DFT results

With SevenNet-0 (machine-learned potential), we obtain for a neutral vacant Zr site (8-fold site) in Zr5Ge3O [P63/mcm, no. 193] (36-atom cell, chemical potentials of the pure elements) a ΔEf of 1.9 eV.
Calculations on ZrPd2Cu intermetallic [Pmmn, no. 59] with PBEsol yield a DOS near EF (about ±0.2 eV) of 0.407 states/eV per atom, a modulus of rigidity (Hill average) of 62.63 GPa, a Hill Young's modulus EH of 168.1 GPa, a Poisson's ratio from the Hill-averaged bulk and shear moduli of 0.342, a polycrystalline longitudinal elastic wave velocity vl of 5.101 km/s and a transverse acoustic velocity vT in polycrystalline form of 2.497 km/s.
With r2SCAN+rVV10+SOC, we obtain for the (100) facet of BaAg2SiSe2Te2 [C2, no. 5] (t_film = 3.7 Å) (remark: doubtful: it includes the strain energy of another functional's geometry) a specific surface energy of 0.4 J/m².
With r²SCAN, we obtain for neutral N at an interstitial site in Mg4La2PdAu intermetallic [Amm2, no. 38] (supercell of 32 atoms) a DOS near EF (about ±0.4 eV) of 0.550 states/eV per atom.
Calculations on a neutral vacant Au site in LaHfAu2Ga2 intermetallic [Amm2, no. 38] (24-atom cell, chemical potentials of the pure elements) with PBEsol yield a ΔEf of 2.3 eV.
Calculations on the (001) facet of Sc2SbSe [Pmmn, no. 59] (t_film = 20.7 Å) with r²SCAN yield an average nearest-neighbour interatomic distance of 2.805 Å, a vertical distance between the film's topmost and bottommost nuclei of 19.91 Å and a smallest interatomic separation of 2.709 Å.
With LDA, we obtain for the (100) facet of Cu2SiSSe2 [Cmc21, no. 36] (t_film = 11.4 Å) a theoretical energy gap of 1.5 eV.
With PBEsol, we obtain for Nb4IrRhAl6 intermetallic [P-3m1, no. 164] a DOS near EF (about ±0.4 eV) of 0.547 states/eV per atom and a mixing enthalpy with respect to P63/mmc Nb2IrAl3 and P63/mmc Nb2RhAl3 of 0.364 meV/atom.
Calculations on Pt-site Pd in SrPtAl6 intermetallic [P4/mmm, no. 123] (sublattice concentration 1/4) with LDA (remark: doubtful: it includes the strain energy of another functional's geometry) yield an energy of substitution of 0.7 eV.
Calculations on neutral Hf on the Ti site in hafnium titanium indium nitride HfTiInN [P-3m1, no. 164] (supercell of 32 atoms) with r2SCAN+SOC yield a DOS near EF (about ±0.4 eV) of 0.415 states/eV per atom.
With PBEsol, we obtain for a neutral vacant Te site (site 2 of 3) in a sheet of Mo2SeTe3 (36-atom cell, chemical potentials of the pure elements) (remark: doubtful) a ΔEf of 1.6 eV.
With PET-MAD-S 1.6+D3(BJ) (machine-learned potential), we obtain for Hg3CdTe4 [Pc] a Debye temperature from elastic constants of 117.0 K.